Computed values

| Crystal | Symmetry | System | Theory | Strain normal to the (001) plane [%] |
|---|---|---|---|---|
| zinc indium telluride | I-4, tetragonal | (001)-plane biaxial strain: -1.6% | DFT (PBE) | 1.470 |
| chalcopyrite InGaP2 | I-42d | +1.5% biaxial strain in the (001) plane | DFT (PBEsol) | -1.567 |
| Pb2HfSnO6 | P4mm, tetragonal | (001)-plane biaxial strain: -1% | DFT (PBEsol) | 0.876 |
| NaYBi6 | P4/mmm, tetragonal | (001)-plane biaxial strain: -1% | DFT (PBEsol) | 1.483 |